Computed values

1. TiV3N4 [Pm-3m]: r²SCAN strongest Raman line efficiency 0 ×10⁻⁹ per cm per sr, total Raman efficiency 0 ×10⁻⁹ per cm per sr
2. Dy2SnS5 [Pbam], at 300 K: r²SCAN lattice thermal conductivity (a) 2.6 W/(m K), lattice thermal conductivity (b) 3.6 W/(m K), lattice thermal conductivity (c) 4.6 W/(m K)
3. FeSbF4 [No. 12]: r2SCAN+U (remark: has imaginary modes) most imaginary phonon frequency -89 cm-1
4. C5A3 (pentacalcium trialuminate), electrons: r2SCAN + SOC Seebeck coefficient at 600 K (doping 1e+18 per cm³) -481 μV/K, Seebeck coefficient at 600 K (doping 1e+19 per cm³) -286 μV/K, Seebeck coefficient at 600 K (doping 1e+20 per cm³) -116 μV/K
5. wurtzite cadmium selenide [No. 186]: r2SCAN+rVV10 mean linear thermal expansion (200 K) 2.6 ppm/K, mean linear thermal expansion (300 K) 3.2 ppm/K, mean linear thermal expansion (400 K) 3.4 ppm/K, mean linear thermal expansion (500 K) 3.5 ppm/K, mean linear thermal expansion (700 K) 3.6 ppm/K, mean linear thermal expansion (1000 K) 3.6 ppm/K; vs lab value: linear thermal expansion coefficient = 3.8 10⁻⁶/K (300 K)
6. BiCrTeO6 [No. 163]: r2SCAN+U volume 12.9 Å³/atom
7. Cu2MgSnTe4 [No. 82]: r2SCAN+rVV10 mean phonon frequency 130 cm-1, Debye temperature of the mean phonon frequency 250 K, widest phonon gap 58 cm-1, zero point energy 24.2 meV/atom, isochoric specific heat at 298 K 0.245 J/(g K)
8. Cs3GdSb2O6 [No. 164], at T = 600 K: r²SCAN lattice thermal conductivity 1.1 W/(m K), isotopically pure lattice thermal conductivity 1.1 W/(m K), lattice thermal conductivity in 100 nm grains 0.94 W/(m K), lattice thermal diffusivity 0.64 mm²/s, isochoric heat capacity 1.76 MJ/(m³ K), heat capacity weighted anharmonic linewidth percent of frequency 6.0